DFT results

monoclinic SrSiF [C2/m, No. 12] by LDA (remark: doubtful) => conduction-band effective mass 0.28 m_e